DFT-r2SCAN run on MoP (P-6m2), hydrogen hopping between interstitial positions, highest-energy TS for 3D migration, H coordination: 1 P + 2 Mo finished: H Bader charge = -0.48 e, QTAIM atomic basin volume of H = 3.4 Å^3